Computed values

Q: What does SG4 give for Pd1 Pt2 Sb2 (R-3m) (+1% uniaxial strain along [11-20])?
A: The DOS within ~0.2 eV of E_F is 0.365 states/eV per atom, the ΔE vs. the undeformed cell is 0.299 meV atom⁻¹ and the σ_uniaxial (tensile > 0) is 0.495 GPa.

Q: What does rVV10 give for F6 Re1 (R-3) (at 2 GPa)?
A: The DOS within ~0.2 eV of E_F is 0.987 states/eV per atom, the spin polarisation in the vicinity of the Fermi level is 99.94 % and the largest atomic spin magnetic moment is 0.544 Bohr magnetons.

Task: estimate the DFT-HSE06 result for ScCuAl4Ge2 (R-3m) (+2.4% shear strain between [0001] and [11-20]).
Answer: DOS within ~0.2 eV of E_F 0.152 states/eV per atom, ΔE vs. the undeformed cell 1.984 meV atom⁻¹ and shear stress τ 1.472 GPa

Task: estimate the r²SCAN-L result for Al2 Co1 Fe2 Ga2 (Fmmm) (-4.5% biaxial strain in the (001) plane, other dimensions held).
Answer: DOS within ~0.2 eV of E_F 0.375 states/eV per atom